| crystal | space group | system | functional | remark | result |
|---|---|---|---|---|---|
| amorphous In-Ga-Zn oxide (In:Ga:Zn = 5:1:6) | - | O atom (bonded to 1 In and 3 Zn at 1.91 to 2.19 Å), defect-free, quenched sample 1 | r2SCAN with semicore states | such values missed their lab check; a learned potential made the glass | quadrupole coupling C_Q of ¹⁷O 1.38 MHz |
| CH2C(O)CHC(CH2)O + O → CH2C(O)CHC(CH)O + OH reaction with all species adsorbed on Ru(0001) | - | - | rev-vdW-DF2 | this method missed its lab check | activation barrier from the separately adsorbed reactants 1.98 eV |
| TiO2 (rutile) | - | monodomain epitaxial (111) film, misfit strain -1%, C2/m symmetry, a ≤ b in the ideal rutile setting, at 0 K and constant strain | DFT-LDA | the same calculation in r2SCAN+rVV10 missed its lab check; undoped rutile TiO2 comes out much too soft | permittivity between fields of ±1 MV/cm (normal to the film) 219; polarization induced by 1 MV/cm (normal to the film) 19.31 μC/cm²; energy density stored at 1 MV/cm (normal to the film) 8.55 J/cm³ |
| 2×1 reconstruction of the clean Si(001) surface | - | reaction Ge2H6(g) → Ge2H5* + H* (dissociative adsorption) at the two atoms of one dimer (bare Si and bare Si), 2.36 nm² slab cell | transition-state theory on HSE06-D3(BJ)//r2SCAN+rVV10 | r2SCAN+rVV10 missed its lab check on barriers | log10 of the rate constant of crossing the barrier in s⁻¹ (from the adsorbed state, 1000 °C) 10.7 |
| Pt(111) with adsorbed SiF4 and no other surface species or termination layer | - | molecular adsorption, coverage 0.94 nm⁻² | rev-vdW-DF2 | the same calculation in r2SCAN+rVV10 missed its lab check | adsorption energy (negative if bound) -0.22 eV |
| solid Zn(C9H16NO)2 (C9H16NO has SMILES CCCCN=C(C)C=C(C)[O-]) | - | molecular crystal, space group P-1, 2 formula units per primitive cell | r2SCAN-D4//rev-vdW-DF2 | the same calculation in rev-vdW-DF2 missed its lab check on differences between like compounds | static sublimation energy (no vibrations) 134.6 kJ/mol; sublimation enthalpy at 298 K 130.5 kJ/mol; D4 dispersion part of the static sublimation energy 84.3 kJ/mol |
| amorphous Si3N4 surface with 4.3 NH2 nm⁻² and 4.3 NH nm⁻² | - | inhibitor layer of CF3COOH (bound by CF3COOH + NH2* → C2O2F3* + NH3), lateral cell area: 1.16 nm² | HSE06-D3(BJ)//r2SCAN+rVV10 | r2SCAN+rVV10 missed its lab check on layers' densities and losses; one patch of a glass that a learned potential made; the slab has a lower form | saturation coverage (until sites run out or further molecules gain over 0.7 eV less than the first) 3.4 molecules per nm² |
| InGaZnO4 (amorphous, low density, 4.75 g/cm³) | - | In atom (neighbours O at 2.04, 2.07, 2.14, 2.16 and 2.23 Å; nearest metal Ga at 2.98 Å), sample 8, generated by quenching, no defect introduced | LAK ΔSCF on r2SCAN geometries | not checked against measurements; a learned potential made the glass | core-level In 3d binding-energy shift (relative to its element's mean in the defect-free film) -0.14 eV |
| 180° DW on (11-20) in wurtzite-type Al0.958B0.042N | - | armchair IDB, one random alloy configuration, 240 sites | LDA on r2SCAN+rVV10 geometries | not checked against measurements | wall energy 320 mJ/m²; mean barrier for the wall to move one step, held flat 274 mJ/m² |
| molybdenum phosphide | P-6m2 | structure type WC, tensile axis ∥ [10-10], other σij = 0 | r²SCAN | - | true tensile stress (at 1% tensile strain) 2.96 GPa; true tensile stress (at 2.5% tensile strain) 7.12 GPa; true tensile stress (at 5% tensile strain) 13.4 GPa; true tensile stress (at 7.5% tensile strain) 19.0 GPa; true tensile stress (at 10% tensile strain) 23.8 GPa; true tensile stress (at 12.5% tensile strain) 27.8 GPa |
| wz-AlN with a cation-site Yb concentration of 25% | - | fully relaxed, single Al36Yb12N48 SQS, single domain | r²SCAN | not checked against measurements | elastic constant C11 302 GPa; elastic constant C12 136 GPa; elastic constant C13 121 GPa; elastic constant C33 261 GPa; elastic constant C44 94 GPa |
| 4H-silicon carbide | P63mc | Cu at the Si position, Si(h) site, total magnetization 3 μ_B (q = 0) and 2 μ_B (q = -1) | DD-r2SCAN | such values missed their lab check | vertical emission energy if radiative (electron capture at charge 0) 1.83 eV; vertical photoionization energy (electron release from charge -1) 2.38 eV; vertical emission energy if radiative (hole capture at charge -1) 1.12 eV; vertical photoionization energy (hole release from charge 0) 1.67 eV |
| an isolated pair of neutral Cd and Ta atoms | - | lowest electronic state found, relative to the separate atoms | scalar-relativistic CCSD(T) | not checked against measurements | interaction energy (0.45 Å apart) 5413.6 eV; interaction energy (0.9 Å apart) 415.3 eV; interaction energy (1 Å apart) 257.4 eV |
| monoclinic gallium(III) oxide | - | H interstitial defect complexed with C at the O position, charge +3, on the O site with 3 Ga at 1.84 to 1.94 Å, atom: C with 1 H at 1.09 Å, 2 O at 1.46 Å and 1 Ga at 2.00 Å, part of the defect | r²SCAN | - | Bader charge of C (ground state) 0.54 e |
| amorphous mixed oxide of indium, gallium and zinc in the atomic proportions 4:2:3 | - | Ga atom (neighbours O at 1.82, 1.84 and 1.86 Å; nearest metal Zn at 2.81 Å; 1.65 Å from the defect) with the most spin in its sphere at an O vacancy (charge +1; the missing O was bonded to 1 In, 1 Ga and 1 Zn; nearest metals Ga at 1.7 Å, In at 2.0 Å, Zn at 2.3 Å, In at 3.2 Å and Zn at 3.4 Å) | r²SCAN | a learned potential made the glass; this form is never the stable one in HSE06 | net s spin on the atom (in its PAW sphere) 0.057 electrons; net p spin on the atom (in its PAW sphere) 0.091 electrons; net d spin on the atom (in its PAW sphere) 0.009 electrons |
| gas-phase ion-pair formation e⁻ + InHMe → InH⁺ + CH3⁻ + e⁻ | - | - | B2GP-PLYP-D3(BJ)//ωB97X-D3(BJ) | not checked against measurements | thermochemical threshold energy at 0 K 9.05 eV |
| H atom transfer from adsorbed SiH2N(CH3)2 to the Si-terminated (112) surface of tetragonal WSi2, leaving SiHN(CH3)2* | - | - | harmonic transition-state theory on RPBE//rev-vdW-DF2 | - | log10 of the forward rate constant in s⁻¹ (200 °C) 8.1; log10 of the forward rate constant in s⁻¹ (300 °C) 9.0; log10 of the forward rate constant in s⁻¹ (400 °C) 9.6 |
| surface decomposition of SiFCH3* to SiCH3* + F* on the Si termination of NbSi2(10-12) | - | - | RPBE//rev-vdW-DF2 | not checked against measurements | reaction energy (each species adsorbed separately) -0.28 eV |
| the (-103) twin boundary in monoclinic HfO2 | - | - | r²SCAN | a lower structure may exist; may depend on the cell's size | radius of the largest interstitial hole, to the nearest nucleus 2.64 Å |
| nickel monoaluminide | Pm-3m | free-standing [111] nanowire (d = 0.85 nm), longitudinal transport at 300 K, one 24-atom Al12Ni12 unit per period | RPBE on rescaled r2SCAN geometries | not checked against measurements | ballistic conductance (Fermi level shifted by -0.2 eV) 6.35 G₀; ballistic conductance (Fermi level shifted by -0.1 eV) 7.12 G₀; ballistic conductance (Fermi level shifted by +0.1 eV) 7.82 G₀; ballistic conductance (Fermi level shifted by +0.2 eV) 9.63 G₀ |
| the reaction SiBr2N(CH3)2* → N(CH3)2* + SiBr2* on Si-terminated TiSi(210) (axes b < c < a) | - | - | rev-vdW-DF2 | not checked against measurements | reaction energy (each species adsorbed separately) 0.21 eV |
| reactant complex of the gas-phase reaction Hf(CH3)2Cp2 + Si(OH)2(OSiH3)2 → Hf(OSi(OH)(OSiH3)2)(CH3)2Cp + CpH | - | singlet; second reactant: a molecular model of a geminal silanol; surface modeled: silica | r2SCAN-D4//ωB97X-D3(BJ) | not checked against measurements | enthalpy at 298 K relative to the separated reactants -26.9 kJ/mol |
| gas-phase EI fragmentation pathway MnI(CO)5 + e⁻ → [MnI(CO)4]⁺ + CO + 2e⁻ | - | - | B2GP-PLYP-D3(BJ)//ωB97X-D3(BJ) | not checked against measurements; a ground state's spin is unsure | thermochemical threshold energy at 0 K 10.22 eV |
| a-SiO2 on a-InGaZnO4 | - | Si atom (bonded to 1 F at 1.58 Å and 3 O at 1.58 to 1.66 Å; bonded to the added F; 1.5 Å into the amorphous SiO2 from the interface) at an O vacancy with added F (charge +1; 2.1 Å into the amorphous SiO2 from the interface) in a stack | r2SCAN ΔSCF on HSE06 geometries | atoms' shifts narrowly missed their lab check; one small model of the interface; includes a wider rearrangement of the stack; atoms move off their sites; the frozen core made Si's shifts 12% too large in test molecules | core-level Si 2p binding-energy shift (relative to the same atom without the defect) 0.73 eV |